When La₂WO₅(O₂) in #4 is calculated with r2SCAN+rVV10, the energy of formation is -2.9 eV/atom.

We ran r2SCAN+rVV10 on a (010) slab of C₂₄H₂₀O₂N₈S₁₆ in #2 and found that its surface energy is 0.1 J/m2.

When Pd₂SnBi₂ in #11 is calculated with r2SCAN+rVV10, the energy of formation is -0.3 eV/atom.

When the (001) surface of LiSbBr4 in P2/m is calculated with r2SCAN+rVV10, the ionization energy is 6.7 eV.